Crystal; Space group; System; Theory; Result; observed
tetragonal silver indium telluride; I-42m, No. 121; -; DD-r2SCANH; calculated lowest direct bandgap 1.980 eV; AgInTe2 (I-42d): smallest direct gap 1.12 eV (300 K, absorption)
Ti2PtPdGa2; P-6m2; at 8 GPa; DFT-HSE06; density of states within about 0.2 eV of the Fermi energy 0.392 states/eV per atom; -